First-principles data

gaseous BH2N(C(CH3)(NCH3))(CH3), partial pressure 10 Pa in 100 Pa of N<sub>2</sub> / unimolecular rate theory on r2SCAN-D4//PBE0-D3(BJ) (remark: the same calculation in ωB97M-V missed its lab check on main-group rates; faster routes may be missing) / log10 of the upper limit to the total single-step unimolecular decomposition rate in s⁻¹ at 100 °C: -20.5 / log10 of the upper limit to the total single-step unimolecular decomposition rate in s⁻¹ at 200 °C: -12.2 / log10 of the upper limit to the total single-step unimolecular decomposition rate in s⁻¹ at 300 °C: -6.8 / log10 of the upper limit to the total single-step unimolecular decomposition rate in s⁻¹ at 400 °C: -3.0
gaseous Ni(PF3)4, 10 Pa in 100 Pa of N2 / unimolecular rate theory on CCSD(T)//PBE0-D3(BJ) (remark: the same calculation in ωB97M-V missed its lab check on main-group rates) / log10 of the upper limit to the total single-step unimolecular decomposition rate in s⁻¹ at 100 °C: -2.4 / log10 of the upper limit to the total single-step unimolecular decomposition rate in s⁻¹ at 200 °C: 2.4 / log10 of the upper limit to the total single-step unimolecular decomposition rate in s⁻¹ at 300 °C: 5.4 / T(k<sub>tot</sub>,upper = 0.01 s⁻¹) for one-step unimolecular decomposition: 105 °C
gaseous Co(Me-amd)2, 10 Pa in 100 Pa of N2, Me-amd: N,N'-dimethylacetamidinate / unimolecular rate theory on PBE0-D3(BJ) (remark: the same calculation in ωB97M-V missed its lab check on main-group rates; a ground state's spin is unsure) / log10 of the upper limit to the total single-step unimolecular decomposition rate in s⁻¹ at 100 °C: -17.8 / log10 of the upper limit to the total single-step unimolecular decomposition rate in s⁻¹ at 200 °C: -9.8 / log10 of the upper limit to the total single-step unimolecular decomposition rate in s⁻¹ at 300 °C: -4.4 / log10 of the upper limit to the total single-step unimolecular decomposition rate in s⁻¹ at 400 °C: -0.7
gaseous Al(CH3)I2, partial pressure 10 Pa in 100 Pa of N<sub>2</sub> / unimolecular rate theory on ωB97M(2)//PBE0-D3(BJ) (remark: the same calculation in ωB97M-V missed its lab check on main-group rates) / log10 of the upper limit to the total single-step unimolecular decomposition rate in s⁻¹ at 100 °C: -29.7